DFT results

r²SCAN run on Sc8MgAg2 [C2/m] finished: mean Bader charge on magnesium atoms = -0.77 e, mean Bader charge on silver atoms = -2.38 e
r²SCAN run on Hf2ZrCo [P4/mmm] finished: mean Bader charge on hafnium atoms = 0.55 e, mean Bader charge on zirconium atoms = 0.33 e, mean Bader charge on cobalt atoms = -1.43 e
r²SCAN run on GdFe5P3 [Pnma] finished: mean Bader charge on gadolinium atoms = 1.53 e, mean Bader charge on iron atoms = 0.42 e, mean Bader charge on phosphorus atoms = -1.22 e
r2SCAN+U run on Li2LaCeF8 [I-4] finished: mean Bader charge on lithium atoms = 0.92 e, mean Bader charge on lanthanum atoms = 2.38 e, mean Bader charge on cerium atoms = 2.37 e, mean Bader charge on fluorine atoms = -0.82 e
r²SCAN run on V2InC [R-3m] finished: mean Bader charge on vanadium atoms = 1.20 e, mean Bader charge on indium atoms = -0.53 e, mean Bader charge on carbon atoms = -1.86 e
r2SCAN+U run on CaLa2FeO6 [P-1] finished: mean Bader charge on calcium atoms = 1.52 e, mean Bader charge on lanthanum atoms = 2.13 e, mean Bader charge on iron atoms = 1.84 e, mean Bader charge on oxygen atoms = -1.27 e
r²SCAN run on ZnPt2Se3 [P-3m1] finished: mean Bader charge on zinc atoms = 0.64 e, mean Bader charge on platinum atoms = -0.07 e, mean Bader charge on selenium atoms = -0.17 e
r²SCAN run on LaZn2Ga [P63/mmc] finished: mean Bader charge on lanthanum atoms = 1.40 e, mean Bader charge on zinc atoms = -0.41 e, mean Bader charge on gallium atoms = -0.58 e
r²SCAN run on RuZnSn4 [I4/mcm] finished: mean Bader charge on ruthenium atoms = -0.78 e, mean Bader charge on zinc atoms = 0.21 e, mean Bader charge on tin atoms = 0.14 e
r²SCAN run on BaNp2N4 [Fd-3m] finished: mean Bader charge on barium atoms = 1.43 e, mean Bader charge on neptunium atoms = 2.22 e, mean Bader charge on nitrogen atoms = -1.47 e
r²SCAN run on tetragonal LaVO4 [I41/amd] finished: mean Bader charge on lanthanum atoms = 2.26 e, mean Bader charge on vanadium atoms = 2.26 e, mean Bader charge on oxygen atoms = -1.13 e
r²SCAN run on Y2Fe2C3 [C2/m] finished: mean Bader charge on yttrium atoms = 1.75 e, mean Bader charge on iron atoms = 0.61 e, mean Bader charge on carbon atoms = -1.57 e
r²SCAN run on Sc3Zr2Ag [P4/mmm] finished: mean Bader charge on scandium atoms = 1.17 e, mean Bader charge on zirconium atoms = -1.04 e, mean Bader charge on silver atoms = -1.42 e
r²SCAN run on Sr2Ag3Zn4In [P-4m2] finished: mean Bader charge on strontium atoms = 1.41 e, mean Bader charge on silver atoms = -0.70 e, mean Bader charge on zinc atoms = -0.13 e, mean Bader charge on indium atoms = -0.19 e
r²SCAN run on La2AuGa2 [C2/m] finished: mean Bader charge on lanthanum atoms = 1.43 e, mean Bader charge on gold atoms = -1.33 e, mean Bader charge on gallium atoms = -0.77 e
r²SCAN run on ScCu2Ga2 [P4/nmm] finished: mean Bader charge on scandium atoms = 1.61 e, mean Bader charge on copper atoms = -0.58 e, mean Bader charge on gallium atoms = -0.23 e